Task: estimate the r²SCAN+rVV10//rev-vdW-DF2 result for SiClF3 on Si-terminated tetragonal WSi2(112) with 9.6 preadsorbed F atoms per nm² (A = 1.24 nm²) (remark: the same calculation in rev-vdW-DF2 missed its lab check on clean surfaces; the surface itself rearranges; may include a further rebuilding of the surface).
Answer: adsorption energy (negative if bound) -0.42 eV and change in adsorption energy from the clean surface (positive if weaker) -0.11 eV

Q: What does transition-state theory on r²SCAN+rVV10 give for the reaction Ti-O + NH3 → Ti-NH2 + H-O of one molecule with one Ti-O bond in vitreous TiSi2O6 (cleavage of one 1.82 Å bond chosen for a low-lying transition state, between an attacked Ti bonded to 6 O and a leaving O bonded to 1 Si and 1 Ti with a bond angle of 140°) (remark: not checked against measurements; a learned potential made the glass; other bonds change too; may be several orders of magnitude too high; the search is unsure in glasses with a metal; includes the molecule's move from another atom, where it may react more easily; the attacked bond doesn't fully break; no tunnelling or back reaction)?
A: The log10 of the rate constant in s⁻¹ (once the molecule is beside the bond, 25 °C) is -5.2.

Task: estimate the rev-vdW-DF2//r²SCAN+rVV10 result for the reaction HBr(g) → HBr(surface, split or whole) on initially bare monoclinic HfO2(-111), after adsorbing 5.3 HBr per nm² (1.31 nm² cell) (remark: not checked against measurements; a rebuilt layer, which a real surface needn't reach).
Answer: mean reaction energy (from 3.1 per nm² up to this coverage) -1.08 eV

Q: What does LAK on r²SCAN geometries give for an In atom (bonded to 5 O; 3.25 Å from the defect) at an O vacancy holding two H (charge +2; as one H on metal and a hydroxyl; the missing O was bonded to 1 In and 3 Zn; nearest metals Zn at 1.7 Å, In at 1.9 Å, Zn at 2.2 Å, Zn at 2.7 Å and In at 3.3 Å) in amorphous oxide of In and Zn in the atomic ratio 1:2 (remark: such values missed their lab check, which had only other elements; a learned potential made the glass)?
A: The quadrupole coupling C_Q of ¹¹⁵In is 282 MHz.